Compound, Symmetry, Case, Theory, Remark, E_vac − E_VBM [eV], experiment
SrCaF4 (11-20) surface, "R-3m, no. 166", 5.9 Å film, PBEsol, -, 6.37, -
WSTe, -, 2D sheet, PBE, doubtful, 5.67, -
Al2NP (100) surface, "P-4m2, no. 115", 16.0 Å film, PBEsol, -, 4.82, -
cubic Mg2Ge (111) surface, -, 11.1 Å film, PBE, -, 3.30, -
W2S3Se, "Pmn21, no. 31", "2D sheet, 1 layer", LDA, doubtful, 5.91, -
chalcopyrite MgSiN2 (110) surface, -, 8.2 Å film, PBE, -, 5.29, -
BiInS3, P21/m, "(010) surface, 3.9 Å film", optB88-vdW, -, 5.95, -
TiSiO4 (110) surface, "I41md, no. 109", 4.4 Å film, revPBE, -, 7.75, -
4H-Ge (0001) surface, -, "6.7 Å film, hydrogen-capped", rSCAN, -, 4.77, -
Ge2Bi2Se5, "P-3m1, no. 164", "2D sheet, 1 layer", LDA, -, 5.70, -
chalcopyrite BeSnP2 (110) surface, -, 5.7 Å film, BLYP, -, 5.06, -
InGa4AlN6 (010) surface, "Cm, no. 8", 14.7 Å film, LDA, -, 6.25, -
Sn3PtSe8, "C2/m, no. 12", "2D sheet, 1 layer", rev-vdW-DF2, -, 5.94, -
Mo2TeS3, "Cm, no. 8", "2D sheet, 2 layers", PBE+D3(BJ), doubtful, 4.11, -
thorite (ThSiO4), -, "(110) face, 7.6 Å film", PBEsol, -, 7.01, -
HfSiO4, Pmn21, "(100) surface, 8.9 Å film", revPBE, -, 5.37, -
Hf2S2SeTe, "Pm, no. 6", "2D sheet, 2 layers", rev-vdW-DF2, doubtful, 5.24, -
zinc-blende AlN (110) surface, -, 4.6 Å film, r2SCAN, -, 5.37, "AlN (P63mc): ionisation energy = 9.5 eV (air-exposed epitaxial film, unchanged after sputter and anneal, synchrotron ARUPS)"
MnBi2Te4, "R-3m, no. 166", "2D sheet, 2 layers", TPSS, -, 4.61, -
HfZrS4, -, sheet, PBEsol, -, 6.34, -
SnGeBi4Te8, "C2/m, no. 12", "2D sheet, 2 layers", rev-vdW-DF2, -, 5.08, -
orthorhombic ZnSiN2, Pna21, "(100) surface, 10.6 Å film", PBE+D3(BJ), -, 5.31, -
zinc-blende HfC (110) surface, "F-43m, no. 216", 3.6 Å film, LDA, -, 3.75, -
cubic Na3SbSe4 (001) surface, -, 7.4 Å film, PBEsol, -, 5.95, -